Calculated properties

DFT-PBEsol predicts that Fe3 Ga2 Nb1 [P-3m1] has a ΔH<sub>f</sub> of -0.26 eV atom⁻¹.

SevenNet-l3i5 (machine-learned potential) gives Sc6MgZnO2 [Fm-3m] an isotropic aggregate V<sub>S</sub> of 3.152 km/s and a Debye characteristic temperature from elastic data of 406.3 K.

r2SCAN+rVV10 gives a 2D slab of As1 Si1 Te2 Ti2 (remark: doubtful) a WF of 4.86 eV.

DFT-r2SCAN predicts that Ca1 Cu2 Mg1 P2 [P-3m1] has a ΔH<sub>f</sub> of -0.75 eV atom⁻¹.